Simulation summary

Compound & Case & Functional & Remark & Quadrupole coupling C_Q of ¹¹⁵In [MHz] & Field-gradient asymmetry η \\
\hline
amorphous In-Ga oxide (In:Ga = 1:1) & In atom (bonded to 5 O; 3.31 Å from the defect) at an O vacancy holding two H (charge +2; as one H on metal and a hydroxyl; the missing O was bonded to 2 In and 2 Ga; nearest metals Ga at 2.0 Å, In at 2.3 Å, Ga at 2.3 Å, In at 3.0 Å and In at 3.3 Å) & r2SCAN & such values missed their lab check, which had only other elements; a learned potential made the glass & -141 & 0.57 \\